First-principles data

Crystal	Space group	Case	Method	Result
famatinite-type Cu3SbSe4	-	-	isotropic Eliashberg theory in r2SCAN	isotropic Eliashberg Tc 0.0 K
LiNi4Si	#65	-	isotropic Eliashberg theory in r2SCAN	isotropic Eliashberg Tc 0.0 K
ScTa2Al4	#139	spin-orbit: if heavy	Eliashberg theory (on r2SCAN's linear response, with PBEsol's spin-orbit correction)	isotropic Eliashberg Tc 0.0 K; r2SCAN superconducting critical temperature from the anisotropic Eliashberg equations with any spin–orbit coupling (SOC) correction applied 0.0 K; electron-phonon coupling strength 0.26; logarithmic moment ω_log of the Eliashberg spectral function at the r2SCAN level, after any spin-orbit correction 19.9 meV; electronic heat capacity coefficient calculated with r2SCAN, after any correction for spin-orbit interaction 7.25 mJ/(mol K²); product λ⟨ω²⟩ of EPC constant and mean square phonon frequency in r2SCAN, with any SOC correction 152 meV²
SrSi6	#63	-	isotropic Eliashberg theory in r2SCAN	isotropic Eliashberg Tc 1.0 K
V8Ru	#139	-	isotropic Eliashberg theory in r2SCAN	isotropic Eliashberg Tc 11.3 K
Sc3SbS2	#15	-	isotropic Eliashberg theory in r2SCAN	isotropic Eliashberg Tc 1.8 K
Sr3Mg6In5	#71	-	isotropic Eliashberg theory in PBEsol	isotropic Eliashberg Tc 0.5 K
ScZrTcRu	F-43m	-	isotropic Eliashberg theory in PBEsol	isotropic Eliashberg Tc 2.6 K
CaSn3	#221	-	isotropic Eliashberg theory in PBEsol	isotropic Eliashberg Tc 0.2 K
ZrTa5C6	C2/m	-	isotropic Eliashberg theory in r2SCAN	isotropic Eliashberg Tc 8.5 K
ScRu4Sn3	Im-3m	spin-orbit: if heavy	Eliashberg theory (on r2SCAN's linear response, with PBEsol's spin-orbit correction)	isotropic Eliashberg Tc 0.0 K; r2SCAN superconducting critical temperature from the anisotropic Eliashberg equations with any spin–orbit coupling (SOC) correction applied 0.0 K; electron-phonon coupling strength 0.08; logarithmic moment ω_log of the Eliashberg spectral function at the r2SCAN level, after any spin-orbit correction 18.7 meV; electronic heat capacity coefficient calculated with r2SCAN, after any correction for spin-orbit interaction 4.48 mJ/(mol K²); product λ⟨ω²⟩ of EPC constant and mean square phonon frequency in r2SCAN, with any SOC correction 37 meV²
La2Pt3Si	#25	-	isotropic Eliashberg theory in PBEsol	isotropic Eliashberg Tc 1.5 K
Zr4BN3	Pm-3m	-	isotropic Eliashberg theory in r2SCAN	isotropic Eliashberg Tc 5.3 K
ZrTa2C2	#166	spin-orbit: if heavy	Eliashberg theory (on r2SCAN's linear response, with PBEsol's spin-orbit correction)	isotropic Eliashberg Tc 0.0 K; r2SCAN superconducting critical temperature from the anisotropic Eliashberg equations with any spin–orbit coupling (SOC) correction applied 0.0 K; electron-phonon coupling strength 0.22; logarithmic moment ω_log of the Eliashberg spectral function at the r2SCAN level, after any spin-orbit correction 31.1 meV; electronic heat capacity coefficient calculated with r2SCAN, after any correction for spin-orbit interaction 2.78 mJ/(mol K²); product λ⟨ω²⟩ of EPC constant and mean square phonon frequency in r2SCAN, with any SOC correction 508 meV²
Y3InN2	#194	-	isotropic Eliashberg theory in r2SCAN	isotropic Eliashberg Tc 1.1 K
Zr9TiIn2	#123	-	isotropic Eliashberg theory in r2SCAN	isotropic Eliashberg Tc 4.0 K